DFT results

rev-vdW-DF2 gives the reaction Si2H6* → SiH3SiH2* + H* on Si-terminated tetragonal MoSi2(112) precovered with 7.3 O per nm² (1.24 nm² cell) (remark: the layer has a lower arrangement that the search missed; the surface itself rearranges; counts from the reactant's rearranged layer; may include a further rebuilding of the surface; a lower path may have been missed) a d_TS(Si-H), breaking bond of 1.85 Å, a magnitude of the imaginary frequency at the transition state in the rigid-slab approximation of 577 cm^-1, a Bader charge on the adsorbate in the transition state (net) of -0.21 e and a zero-point energy contribution to the forward activation barrier of -0.06 eV.

rev-vdW-DF2 gives the reaction SiH4* → SiH3* + H* on Mo(110) precovered with 4.5 N(CH3)2 per nm² (1.12 nm² cell) (remark: the layer rearranges into a higher form than its reference, and a lower one may exist) a d_TS(Si-H), breaking bond of 1.93 Å, a magnitude of the imaginary frequency at the transition state in the rigid-slab approximation of 348 cm^-1, a Bader charge on the adsorbate in the transition state (net) of -0.73 e and a zero-point energy contribution to the forward activation barrier of -0.05 eV.